Simulation summary

crystal & space group & case & method & remark & ΔE relative to the Pmm2 ordered structure (29% unlike pairs) [meV per atom] \\
\hline
In$_{4}$NP$_{2}$As & P$\bar{4}$m2 & Pmm2 order with 57% unlike pairs & optPBE-vdW & doubtful: it includes the strain energy of another functional's geometry & -3.918 \\